## YBi2O4Cl (P4/mmm), gap: HSE06, wavelength: 589, thickness: 500
HSE06 (with PBE's spin-orbit coupling added) results
theoretical band gap indirectness with SOC (E_dir − Eg): 0.41 eV

## I6 Pb1 Te1 (R3), gap: HSE06, wavelength: 589, thickness: 500
HSE06 (with PBE's spin-orbit coupling added) results
theoretical band gap indirectness with SOC (E_dir − Eg): 0.09 eV